First-principles data

MgGa$_{2}$GeN$_{4}$ (Pmm2, orthorhombic) was studied in LDA, where its V/N equals 11 Å³ per atom.